Simulation summary

- HfO8TiV2 [Pm]: DFT (r2SCAN) ρ 3.721 g/cm3, average nearest-neighbour interatomic distance 1.818 angstrom, cell length a 5.978 angstrom, cell parameter along the b axis 3.802 angstrom, lattice constant c 8.957 angstrom, β (conventional cell) 90.51 °
- Hg2STe2Zn [Cm], neutral Hg-on-Te antisite defect (site 3 of 4), cell size N_atoms = 36: hybrid DFT (HSE06) computed maximum bandgap in the neighbourhood of the Fermi energy 0.265 eV, computed gap between the highest occupied and lowest unoccupied levels 0.254 eV